Computed values

Experiment gives NiSi (Pnma) a work function of 4.7 eV. At the optB88-vdW level, the B31 NiSi (001) surface (5.5 Å slab) shows a work function Φ of 4.51 eV.
At the PBE level, the Al2 Ga1 Sb3 (11-20) surface (P3m1, #156) (6.5 Å slab) (remark: doubtful) shows a work function Φ of 4.79 eV.
At the PBE level, the (11-20) surface of RuCoNiGe6 (P3m1) (8.1 Å film) shows a work function Φ of 4.57 eV.
According to PBEsol, the O2 Ti3 (10-11) surface (R-3c, #167) (8.4 Å slab) has a work function Φ of 2.93 eV.
According to LDA, the ordered NiGe0.5Si0.5 (010) surface (Pmc21, #26) (5.7 Å slab) has a work function Φ of 4.71 eV.
At the PBE level, the C1 Ge2 Si1 (11-20) surface (R3m, #160) (8.8 Å slab) shows a work function Φ of 4.55 eV.
At the rVV10 level, a sheet of Fe1 I6 Ti1 (R3, #146) (2 ML) shows a work function Φ of 5.32 eV.
At the PBE level, the (110) surface of RhCoAl2 (P4/mmm) (8.3 Å film) shows a work function Φ of 4.83 eV.
At the PBE level, the Ir1 Ni1 Si2 (010) surface (Pmc21, #26) (12.0 Å slab) shows a work function Φ of 4.65 eV.
According to PBEsol, the Heusler LiPd2Ga (110) surface (6.3 Å slab) has a work function Φ of 4.07 eV.
According to LDA, a (110) film of Li2AgPb (about 9 Å thick) has a work function Φ of 4.23 eV.
At the PW91 level, the N3 Sc2 Y1 (10-10) surface (P-3m1, #164) (5.6 Å slab) (remark: doubtful) shows a work function Φ of 3.81 eV.